| Formula | Space group | Functional | Elongation ratio of the Wulff shape | Wulff shape flatness | Area fraction of the dominant facet family in the Wulff shape [%] | Area-weighted mean surface energy from the Wulff construction [J/m2] | 5 nm particle formation energy [eV atom⁻¹] | ECS sphericity |
|---|---|---|---|---|---|---|---|---|
| V2P5O16 | No. 13 | r²SCAN | 1 | 1.25 | 37 | 0.82 | -2.321 | 0.89 |